Computed values

Compound; Symmetry; System; Theory; Remark; Theoretical band-gap energy [eV]; expt.
ThCr2Si2-type RbCo2Se2; I4/mmm; (101) surface, 11.0 Å film; HSE03; doubtful; 0.57; -
tetragonal Fe2Ge; I4/mmm; (1 1 0) face, 10.8 Å thick film; hybrid DFT (HSE06); -; 0.00; -
triclinic BC3Sc4Ta2; P1; -; DFT (r2SCAN); -; 0.00; -
monoclinic Cu3P8SiSn3Zn; C2; -; DFT (PBEsol); -; 0.00; -
orthorhombic HgMgS3Zn; Imm2; (0 1 0) face, 6.0 Å thick film; hybrid DFT (HSE06); -; 2.61; -
orthorhombic Al3As5BGa; Imm2; (1 0 0) face, 5.8 Å thick film; HSE12s; -; 0.00; -
cubic INbSe; F-43m; (0 0 1) face, 10.7 Å thick film; HSE03+SOC; -; 0.89; -
Cu3AuLi16; I4/m; -; DFT (r2SCAN); -; 0.00; -
MgCu5; R32; (10-10) surface, 5.2 Å film; hybrid DFT (HSE06); -; 0.00; -
tetragonal GaMnSi; I4/mmm; (0 0 1) face, 9.2 Å thick film; DFT (r2SCAN); -; 0.00; -
tetragonal Cu2NbZr3; P4/mmm; -; hybrid DFT (HSE06); -; 0.00; -
tetragonal Al5IrNi3Pt; P4mm; (1 1 0) face, 4.1 Å thick film; hybrid DFT (HSE06); -; 0.00; -
tetragonal AsClNbO5Rb; P4/nmm; (1 0 0) face, 6.7 Å thick film; hybrid DFT (HSE06); -; 5.17; -
orthorhombic Au2Nb; Cmmm; -; HSE12s; -; 0.00; -
tetragonal Co3CuPt4; P4/mmm; (1 1 0) face, 3.8 Å thick film; DFT (PBEsol); -; 0.00; -
monoclinic SeSr6Te5; C2/m; (0 1 0) face, 13.9 Å thick film; DFT (r2SCAN); -; 1.93; -
monoclinic Au3Cu2PdSn8; Pm; -; HSE12s; -; 0.00; -
orthorhombic Ba2Bi3LiO12Sr2; Fmmm; -; hybrid DFT (HSE06); -; 2.12; -
trigonal BeMgTe4Zn2; P3m1; -; hybrid DFT (HSE06); -; 2.58; -
orthorhombic Ag3Sn; Imm2; (1 0 0) face, 4.7 Å thick film; DFT-LDA; -; 0.00; bulk Ag3Sn (Pmmn): band gap = 0 eV (a metal, no gap)
orthorhombic F3OOs; Cmcm; 2D sheet, 2 layers thick; HSE06+D3(BJ); -; 0.00; -
tetragonal AlCuSe2; P4_2/m; (1 0 1) face, 4.2 Å thick film; GW (G0W0@PBEsol); -; 3.79; bulk AlCuSe2 (chalcopyrite, I-42d): band gap = 2.65 eV (110 K, direct)
monoclinic InSb5Te9; Cm; 2D sheet, layer count 1; HSE06+D3; -; 0.80; -
filled beta-Mn-type Mo3NPd2; -; (0 0 1) face, 10.2 Å thick film; hybrid DFT (HSE06); -; 0.00; -
monoclinic Pd5Zn6; C2/m; (0 1 0) face, 12.8 Å thick film; hybrid DFT (HSE06); -; 0.00; -
tetragonal Ca3LaMg4; P4/mmm; (1 1 0) face, 11.1 Å thick film; hybrid DFT (HSE06); -; 0.00; -
Mo4Se7S; R3m; sheet, 1 layer; HSE06+D3; -; 2.07; -
tetragonal RhRu2Ti3; P4/mmm; -; vdW-DF-C09; -; 0.00; -
monoclinic Pd5Te; C2/m; (0 1 0) face, 7.9 Å thick film; hybrid DFT (HSE06); -; 0.00; bulk Pd5Te (phase not stated): band gap = 0 eV (a metal, no gap)
MoPd2Ge3; Pmc21; (110) surface, 10.0 Å film; DFT (PBEsol); -; 0.00; -
trigonal Cu3NiSi2Sr2; P3m1; (11-20) face, 8.1 Å thick film; HSE03; -; 0.00; -
LaYRuCu; -; (110) film, about 7 Å thick, with Ni for the outermost Cu; hybrid DFT (HSE06); -; 0.00; -